Task: estimate the r2SCAN result for Ga2ZnAg2 (Cmc21).
Answer: colour parameter L* 88, a* (CIELAB colour) 1, b* coordinate in CIELAB colour space -1 and C* 2

Task: estimate the r2SCAN result for α-Ti3SiC2.
Answer: ω_p 4.35 eV, RMS Fermi velocity 4.87 ×10⁵ m/s, ρ_0λ product 15.1 ×10⁻¹⁶ Ω m², ω_p,min 4.22 eV, plasma frequency along the direction where it is highest 4.42 eV and resistivity scaling figure of merit ρλ for the best axis 14.4 ×10⁻¹⁶ Ω m²

Task: estimate the r2SCAN result for SrZnSnP2O8 (P-1).
Answer: C24 -3.6 GPa, C25 -3.2 GPa, C26 -5.7 GPa, C34 6.5 GPa, C35 -13.1 GPa and C36 -11.9 GPa

Task: estimate the r2SCAN result for Mg4RhZn (I4/mcm).
Answer: ρλ figure of merit along the worst transport axis 12.6 ×10⁻¹⁶ Ω m²

Task: estimate the r2SCAN result for FeCrNb (Amm2).
Answer: bulk modulus 178 GPa

Task: estimate the r²SCAN+rVV10 result for C8H16CuN2O5 (Pmmn).
Answer: electron effective mass 27.00 m_0

Q: What does r2SCAN give for Mg2Ir2Ge (P4/mbm)?
A: The d_NN(Ir–Ge) is 2.40 angstrom and the d_NN(Mg–Ir) is 2.74 angstrom.

Q: What does r²SCAN+rVV10 give for C32H30N4O4 (P-1)?
A: The mean Bader charge on carbon atoms is 0.21 e, the mean Bader charge on hydrogen atoms is 0.10 e, the mean Bader charge on oxygen atoms is -1.14 e and the mean Bader charge on nitrogen atoms is -1.31 e.

Q: What does r²SCAN+rVV10 give for Bi3Pd3Sr2 (Immm)?
A: The average interband contribution to Im(ε) in the 800–2500 nm range is 21.

Task: estimate the r2SCAN result for InScCa2O5 (Cmc21).
Answer: energy above the hull (EAH) 105 meV/atom, cohesive energy 5.68 eV/atom and density ρ 4.38 g/cc

Task: estimate the r²SCAN+rVV10 result for La2GeSe (P4/mmm).
Answer: La 5d PDOS at E_F (states/eV/La atom) 0.22, La 4f PDOS at E_F (states/eV/La atom) 0.047, Ge 4s PDOS at E_F (states/eV/Ge atom) 0.003, Ge 4p PDOS at E_F (states/eV/Ge atom) 0.34 and Se 4p PDOS at E_F (states/eV/Se atom) 0.017

Q: What does r2SCAN give for MnSrN2 (Cmce)?
A: The density of states effective mass for electrons is 6.8 m_0, the conduction band effective density of states N_c at 300 K is 4.4e+20 cm^-3, the E(next same-spin CB) − E(lowest CB) is 0.04 eV, the m_h* is 1.4 m_0, the DOS effective mass m*_DOS (holes) is 2.9 m_0 and the valence band effective density of states N_v at 300 K is 1.2e+20 cm^-3.

Q: What does r2SCAN give for CuRuP (Pmn21)?
A: The density of states at the Fermi level is 0.21 per eV per atom.

Task: estimate the r2SCAN result for Y6CrGe2S14 (P1).
Answer: density of states effective mass for electrons 7.4 m_0, conduction band effective density of states N_c at 300 K 5e+20 cm^-3, E(next same-spin CB) − E(lowest CB) 0.01 eV, m_h* 20 m_0, DOS effective mass m*_DOS (holes) 7.0 m_0 and valence band effective density of states N_v at 300 K 4.6e+20 cm^-3

Q: What does HSE06 give for needle-like HfSrSe3 (Pnma)?
A: The computed bandgap energy is 0.89 eV.

Task: estimate the r²SCAN+U result for ZrUAcO6 (P-31c).
Answer: local magnetic moment on U 0.90 Bohr magnetons

Q: What does r2SCAN give for La4AmN5 (I4)?
A: The 5d orbital population per La atom (occupied states) is 1.4, the DOS-weighted average of E − E_F over occupied La 5d states is -2.21 eV, the 4f orbital population per La atom (occupied states) is 0.2, the DOS-weighted average of E − E_F over occupied La 4f states is -1.81 eV, the 6d orbital population per Am atom (occupied states) is 1.5 and the DOS-weighted average of E − E_F over occupied Am 6d states is -2.26 eV.

Task: estimate the r2SCAN result for RhNiY2 (P4/mmm).
Answer: imaginary part of the interband dielectric function at 0.5 eV 41, imaginary part of the interband dielectric function at 0.75 eV 34, imaginary part of the interband dielectric function at 1 eV 25, imaginary part of the interband dielectric function at 1.25 eV 20, imaginary part of the interband dielectric function at 1.5 eV 15 and imaginary part of the interband dielectric function at 2 eV 8.8

Q: What does r²SCAN+U give for NpNaK2O4 (P2/m)?
A: The local magnetic moment on Np is 1.74 Bohr magnetons.

Task: estimate the r2SCAN result for Al2Y4O (I4/mmm).
Answer: ε′(633 nm) -3.3 and Im(ε) at 633 nm 15

Task: estimate the r2SCAN result for TlCoMnSe3 (P21/m).
Answer: cell volume per atom 25.2 Å³/atom

Q: What does r2SCAN give for Ba3AuIn (Fmmm)?
A: The width of the energy range where the principal components of Re ε differ in sign is 0.00 eV and the average interband contribution to Im(ε) in the 800–2500 nm range is 30.

Q: What does r2SCAN give for Pt3Mo (Pmmn)?
A: The C44 is 128 GPa, the C55 is 80.4 GPa and the C66 is 60.6 GPa.

Q: What does r2SCAN give for Cu2Pd3Zr2 (C2/m)?
A: The closest Cu–Cu contact distance is 2.67 angstrom, the d_NN(Pd–Cu) is 2.69 angstrom and the d_NN(Zr–Pd) is 2.73 angstrom.